The (110) surface of Heusler Pd2ZrAl was studied in r2SCAN meta-GGA, where its r2SCAN-calculated adsorption energy E_ads for CO equals -2.28 eV.

Within r2SCAN meta-GGA, hexagonal Na3NiAu2Bi3 (P-62m) (slab: large) (remark: −0.44 eV on another face) is found to have a r2SCAN-calculated adsorption energy E_ads for CO of -1.40 eV.

The (0001) surface of Sn2SbTe (R-3m) was studied in r2SCAN meta-GGA, where its r2SCAN-calculated adsorption energy E_ads for CO equals -0.01 eV, its r2SCAN-calculated adsorption energy E_ads for COOH equals 0.42 eV and its r2SCAN adsorption energy difference (CO minus COOH) equals -0.44 eV.